Simulation summary

Q: What does r2SCAN+rVV10 give for I4/mcm TiSb2(101) on Pna21 MgGeN2(010)?
A: The shortest distance across is 1.86 Å and the interface dipole is 0.228 eV.

Task: estimate the r2SCAN+rVV10 result for a NaBiO3(0001)/Si(110) stack.
Answer: work of separation 4.64 J/m², shortest distance across 1.57 Å and interface dipole -1.54 eV

Task: estimate the r2SCAN+rVV10 result for a Ni3S2(10-11)/Sr3P4(100) stack, fit 3.
Answer: shortest distance across 2.16 Å and interface dipole 0.986 eV

Q: What does r2SCAN+rVV10 with HSE06 band edges give for the PtCoO2(0001)/RuSi(100) interface (remark: this method failed a lab check: a barrier's change between two metals on one substrate)?
A: The electron barrier is 0.421 eV and the hole barrier is 0.275 eV.

Q: What does r2SCAN+rVV10 give for an YB4(001)/cubic TaN(100) stack?
A: The work of separation is 2.78 J/m², the shortest distance across is 1.48 Å and the contact potential is 1.35 eV.

Task: estimate the r2SCAN+rVV10 result for a SrTiN2(001)/RbLaS2(10-14) stack.
Answer: work of separation 0.588 J/m², shortest distance across 2.65 Å and interface dipole -0.787 eV

Task: estimate the r2SCAN+rVV10 result for a Rh2P(111)/YF3(101) stack (remark: this method failed a lab check: work of separation).
Answer: work of separation 0.483 J/m²

As measured, Ru on InP has a Schottky barrier for holes of 0.57 eV ((100) face, p-type, in air).
Task: estimate the r2SCAN with HSE06 band edges result for Ru on InP(001) (remark: this method failed a lab check: a barrier's change between two contacts on one III–V crystal; this method failed a lab check: a barrier's change between two nitrides or other such compounds on Si or Ge).
Answer: electron barrier 0.310 eV and hole barrier 1.03 eV

Q: What does r2SCAN give for CaEuAgSi3 (Fmmm)?
A: The volume is 22 Å³/atom.

Task: estimate the r2SCAN+rVV10 result for a NbSe2(0001)/CuPN2(100) stack.
Answer: shortest distance across 2.31 Å and interface dipole 0.475 eV

Q: What does r2SCAN+rVV10 with HSE06 band edges give for the Ag(110)/LaNbO4(010) interface (remark: this method failed a lab check: a barrier's change between two metals on one substrate)?
A: The electron barrier is 0.902 eV and the hole barrier is 4.36 eV.

Q: What does r2SCAN+rVV10 give for Pnnm OsAs2(010) on C2/m Ga4GeO8(20-1)?
A: The work of separation is 0.312 J/m², the shortest distance across is 1.92 Å and the interface dipole is -0.712 eV.